According to DFT-r2SCAN, Ag3BaF12Na4 (space group Im-3, no. 204) has a closest Ag–F contact distance of 2.09 Å, a closest Na–F contact distance of 2.22 Å and a closest Ba–F contact distance of 2.87 Å.
At the DFT-r2SCAN level, CaCu2LaPd2 (space group P-3m1, no. 164) shows a closest Pd–Cu contact distance of 2.50 Å, a closest Ca–Cu contact distance of 3.10 Å and a closest La–Pd contact distance of 3.14 Å.
According to DFT-r2SCAN, CaGe2IrNi (space group I-4m2, no. 119) has a closest Ir–Ge contact distance of 2.41 Å, a closest Ni–Ge contact distance of 2.41 Å and a closest Ca–Ge contact distance of 3.15 Å.
According to DFT-r2SCAN, Ca2Pd4Si3 (space group Cmce) has a closest Pd–Si contact distance of 2.46 Å and a closest Ca–Pd contact distance of 2.95 Å.
According to r2SCAN+U, BiCu2O3 (space group C2/m, no. 12) has a closest Cu–O contact distance of 1.83 Å and a closest Bi–O contact distance of 2.24 Å.
According to DFT-r2SCAN, Fe4PdPt15 (space group P4/mmm, no. 123) has a closest Fe–Pt contact distance of 2.69 Å, a minimum Pt–Pt interatomic distance of 2.72 Å and a closest Pd–Pt contact distance of 2.76 Å.
According to DFT-r2SCAN, CsH2Na (space group P4/nmm, no. 129) has a closest Na–H contact distance of 2.25 Å and a closest Cs–H contact distance of 3.11 Å.
According to DFT-r2SCAN, Ca2Ag7Al3 (space group P2/m) has a closest Ag–Al contact distance of 2.67 Å and a closest Ca–Ag contact distance of 3.13 Å.
At the r2SCAN+rVV10 level, AcSe4Tl2Y (space group P2/m, no. 10) shows a closest Y–Se contact distance of 2.89 Å, a closest Ac–Se contact distance of 3.07 Å and a closest Tl–Se contact distance of 3.26 Å.
At the r2SCAN+U level, elpasolite CrCs2F6K shows a closest Cr–F contact distance of 1.92 Å, a closest K–F contact distance of 2.57 Å and a closest Cs–F contact distance of 3.20 Å.
According to DFT-r2SCAN, MoW2 (space group P-3m1, no. 164) has a closest W–Mo contact distance of 2.74 Å.
According to DFT-r2SCAN, ZrNi4Ag (space group F-43m) has a minimum Ni–Ni interatomic distance of 2.38 Å, a closest Ni–Ag contact distance of 2.81 Å and a closest Zr–Ni contact distance of 2.81 Å.
According to DFT-r2SCAN, AuCs2F6K (space group Fm-3m, no. 225) has a closest Au–F contact distance of 2.12 Å, a closest K–F contact distance of 2.52 Å and a closest Cs–F contact distance of 3.29 Å.
At the DFT-r2SCAN level, β-O3Pu2 shows a closest Pu–O contact distance of 2.31 Å.
According to DFT-r2SCAN, In6Pd3Sr2 (space group P-62m, no. 189) has a closest Pd–In contact distance of 2.68 Å and a closest Sr–In contact distance of 3.41 Å.
At the r2SCAN+rVV10 level, C6H16Cl2CuN8O2S2 (space group P21/c, no. 14) shows a closest O–H contact distance of 0.98 Å, a closest N–H contact distance of 1.04 Å, a closest C–H contact distance of 1.09 Å, a closest C–N contact distance of 1.31 Å, a closest C–S contact distance of 1.68 Å and a closest Cu–N contact distance of 2.04 Å.
According to r2SCAN+rVV10, Fr4NpO5 (space group I4, no. 79) has a closest Np–O contact distance of 2.00 Å and a closest Fr–O contact distance of 2.99 Å.
According to DFT-r2SCAN, Cu2ZrSe3 (space group C2/m) has a closest Cu–Se contact distance of 2.40 Å and a closest Zr–Se contact distance of 2.57 Å.
According to DFT-r2SCAN, Zr4IrAu (space group F-43m) has a closest Zr–Ir contact distance of 2.67 Å and a closest Zr–Au contact distance of 2.88 Å.
At the DFT-r2SCAN level, YMnIn5 (space group P4/mmm) shows a closest Mn–In contact distance of 2.79 Å, a minimum In–In interatomic distance of 3.02 Å and a closest Y–In contact distance of 3.25 Å.
At the r2SCAN+U level, Bi2CuMnO6 (space group C2/m, no. 12) shows a closest Mn–O contact distance of 1.88 Å, a closest Cu–O contact distance of 1.96 Å and a closest Bi–O contact distance of 2.26 Å.
At the r2SCAN+rVV10 level, BiPbPdRb (space group R3m, no. 160) shows a closest Pd–Bi contact distance of 2.79 Å, a closest Pd–Pb contact distance of 2.90 Å and a closest Rb–Bi contact distance of 3.68 Å.
According to r2SCAN+U+rVV10, AgBr4Cu (space group C2/c, no. 15) has a closest Cu–Br contact distance of 2.40 Å and a closest Ag–Br contact distance of 2.57 Å.
According to DFT-r2SCAN, I3NdO9 (space group P21/c, no. 14) has a closest I–O contact distance of 1.81 Å and a closest Nd–O contact distance of 2.41 Å.
According to DFT-r2SCAN, CoCu2Sc3 (space group P4/mmm, no. 123) has a closest Sc–Co contact distance of 2.73 Å and a closest Sc–Cu contact distance of 2.80 Å.
At the DFT-r2SCAN level, CaN2Nb (space group R-3m, no. 166) shows a closest Nb–N contact distance of 2.18 Å and a closest Ca–N contact distance of 2.42 Å.
According to DFT-r2SCAN, Ni4TiZr (space group F-43m, no. 216) has a minimum Ni–Ni interatomic distance of 2.39 Å, a closest Ti–Ni contact distance of 2.81 Å and a closest Zr–Ni contact distance of 2.81 Å.
According to DFT-r2SCAN, Ga2LaPt (space group Cmcm, no. 63) has a closest Pt–Ga contact distance of 2.53 Å, a minimum Ga–Ga interatomic distance of 2.57 Å, a closest La–Ga contact distance of 3.11 Å and a closest La–Pt contact distance of 3.26 Å.
At the DFT-r2SCAN level, Ti4InSiC2 (space group P-6m2) shows a closest Ti–C contact distance of 2.10 Å, a closest Ti–Si contact distance of 2.69 Å and a closest Ti–In contact distance of 3.02 Å.
According to r2SCAN+rVV10, AgBaN (space group C2/m, no. 12) has a minimum N–N interatomic distance of 1.25 Å, a minimum Ag–Ag interatomic distance of 2.65 Å and a closest Ba–N contact distance of 2.67 Å.
According to r2SCAN+rVV10, B2H4O4 (space group P21/c, no. 14) has a closest H–O contact distance of 0.98 Å and a closest B–O contact distance of 1.37 Å.
At the DFT-r2SCAN level, La3MgZn8 (space group R3m, no. 160) shows a minimum Zn–Zn interatomic distance of 2.72 Å, a closest Mg–Zn contact distance of 3.17 Å and a closest La–Zn contact distance of 3.19 Å.